gaseous CF3SF5 (name: trifluoromethylsulfur pentafluoride) was studied in binary-encounter-Bethe (BEB) theory on Hartree-Fock orbitals with an ωB97M-V threshold (remark: its ionization threshold is unsure), where its peak electron-impact total ionization cross section (TICS) equals 10.6 Å². Within B3LYP-D4/C-PCM, the third transition state in the aqueous cleavage of the Si-Si bond of Si(SiH3)2(OH)-SiH3 (a cluster model of silicon) by NH2O⁻ (3 further explicit waters, etchant at 1 mol/L, associative path; at this point: H transfer) is found to have a r(Si–Si_leaving) of 3.976 Å and a modulus of the imaginary frequency ωi of 995 cm⁻¹. Within rev-vdW-DF2, CH3CH2CH3(a) → CH3CH2CH2(a) + H(a) on the Si-terminated (112) face of the tetragonal polymorph of WSi2 (remark: this method missed its lab check) is found to have an activation barrier relative to the adsorbed reactant of 1.41 eV and a TS energy vs. gas-phase reactant of 1.08 eV. A Ta_{Nb} center in rhombohedral lithium niobate (R3c, #161) was studied in HSE (remark: a further charge may be stable), where its lower limit of the stable charge states equals 0.00 e. Within HSE, Re on Mo's site in free-standing monolayer 2H-MoSe2 (remark: such sites, shapes and spins missed their lab check) is found to have a net spin magnetic moment (q = -1) of 0.0 μ_B, a distance from Re to the nearest Se atom, charge state q = -1 of 2.44 Å and a Bader charge of Re for the defect in charge state -1 of 0.66 e. Within HSE06 on r²SCAN geometries, the 4H polytype of SiC (P6₃mc) with antimony substituted for 2.08% of its silicon atoms (1.0×10²¹ dopants per cm³) (charge-neutral periodic doping, hexagonal site bonded to 4 carbon atoms, cell fixed to the undoped r2SCAN lattice, dopant site symmetry 3m, no spin-orbit interaction) (remark: not checked against measurements; another form is close in energy, and other methods may prefer it) is found to have a height of the Fermi level above the conduction band bottom for rigid-band doping of the pure crystal to the same free-electron density of 0.329 eV and a Fermi-level density of states N(EF) for the same number of electrons in rigid host bands of 6.5e+21 per eV per cm³. Within PBE0-D3(BJ)//ωB97X-D3(BJ), the ionizing collision of an electron with a free In(SiCl3)Cl2 molecule producing In(SiCl3)Cl + Cl⁺ + 2e (remark: not checked against measurements) is found to have a 0 K thermochemical limit for the reaction of 16.70 eV. Zn-doped monoclinic ZrO2 (P21/c) with Zn on 3.12% of cation sites and charge-compensating vacancies on 1.56% of O sites (film constrained in plane to the (001) net of the polar phase, biaxially strained by 0%, own lowest-energy orientation, alloy modeled by one Zr31ZnO63 SQS) was studied in GGA-PBEsol (remark: not checked against measurements), where its shortest lattice parameter of the pseudocubic cell equals 5.049 Å, its intermediate pseudocubic lattice parameter equals 5.251 Å and its largest pseudocubic lattice parameter equals 5.287 Å. the reaction cyclo[CH(CH2CH3)CH2CH2CH2CH2]* → cyclo[C(CH2CH3)CH2CH2CH2CH2]* + H* on Ni(111) was studied in RPBE//rev-vdW-DF2, where its TS energy vs. gas-phase reactant equals 1.85 eV. A Si atom (bonded to 4 C at 1.88 to 1.89 Å; 6.4 Å into the 4H-SiC from the interface) in a stack of SiO2 on 4H-SiC(1-100) was studied in r²SCAN ΔSCF on HSE06 geometries (remark: atoms' shifts narrowly missed their lab check; one small model of the interface; the frozen core made Si's shifts 12% too large in test molecules), where its ΔBE(Si 2p) vs. the 4H-SiC interior mean equals 0.00 eV. SiClI(a) → SiCl(a) + I(a) on the Si-terminated (112) face of the tetragonal polymorph of MoSi2 was studied in RPBE//rev-vdW-DF2, where its activation barrier relative to the adsorbed reactant equals 0.08 eV. the gas-phase reaction Cu(iPrCp)2 → Cu(iPrCp) + iPrCp was studied in a collision-limit estimate on r²SCAN-D4//PBE0-D3(BJ) (remark: not checked against measurements; the functionals disagree widely), where its upper bound on log10(k∞/s⁻¹) at 200 °C equals -7.2, its upper bound on log10(k∞/s⁻¹) at 300 °C equals -2.3 and its upper bound on log10(k∞/s⁻¹) at 400 °C equals 1.2. Ir on Pt's site beside a vacancy of S in free-standing monolayer 1T-PtS2 was studied in HSE (remark: a hybrid suits the metal reservoir poorly; not checked against measurements), where its formation energy when neutral (from fcc Ir, fcc Pt and α-S) equals 2.33 eV. [ReO3(H3SiO4)(H2O)2](aq) (octahedral, singlet, ligand bound by 1 O, protonated at O ×3; ligand, in any protonation state: silicate) was studied in ωB97M-V/SMD//B3LYP-D4 with 12 explicit outer waters, where its total charge on the outer waters from IAO population analysis equals 0.31 e. The etch step (*Si)2(*SiH)SiH + NH3(g) → (*Si)(*SiH)SiH(NH2) + *SiH (NH3 breaking the Si-Si back bond) on mono-H-terminated Si(100)-(2×1) (one H bonded to each dimer atom) (periodic surface cell, 1.18 nm² in area) was studied in r²SCAN+rVV10, where its ΔZPE of activation from the adsorbed state equals -0.11 eV, its ΔZPE‡ (separated reactants → TS) equals -0.05 eV, its zero-point correction to the adsorption energy before reaction equals 0.06 eV and its ZPVE correction to ΔE_rxn (product relative to separated reactants) equals -0.03 eV. Within CCSD(T)//ωB97X-D3(BJ), the gas-phase dissociative electron attachment e⁻ + MoO(OH) → MoO⁻ + OH (remark: not checked against measurements; some of this molecule's thresholds have a large triples correction; a ground state's spin is unsure) is found to have a 0 K thermochemical limit for the reaction of 3.79 eV.